First-principles data

NiCuAg3 (P-3)
functional: DFT (r2SCAN)
remark: the magnetic order is undecided
total magnetic moment per atom: 0.13 μB/atom

MoO5Se (No. 2)
functional: r2SCAN+rVV10
total magnetic moment per atom: 0.00 μB/atom

Ag2ScSbO5 (P21/c)
functional: r2SCAN+rVV10
total magnetic moment per atom: 0.00 μB/atom

InMo2N5Th (No. 3)
functional: DFT (r2SCAN)
total magnetic moment per atom: 0.00 μB/atom

La2LiMoO6 (No. 14)
functional: hybrid DFT (HSE06)
total magnetic moment per atom: 0.10 μB/atom

ZrPdB (C2)
functional: DFT (r2SCAN)
total magnetic moment per atom: 0.00 μB/atom

Ca3Se5Si (No. 5)
functional: DFT (r2SCAN)
total magnetic moment per atom: 0.00 μB/atom

Mn4MoTa (No. 216)
functional: DFT (r2SCAN)
total magnetic moment per atom: 0.00 μB/atom

HfO5V2 (No. 14)
functional: r2SCAN+U
total magnetic moment per atom: 0.00 μB/atom

HgNbSe3 (No. 1)
functional: r2SCAN+rVV10
remark: the magnetic order is undecided
total magnetic moment per atom: 0.18 μB/atom

AlLaMnO4 (No. 1)
functional: r2SCAN+U
total magnetic moment per atom: 0.00 μB/atom

NbO4Si (No. 141)
functional: DFT (r2SCAN)
total magnetic moment per atom: 0.00 μB/atom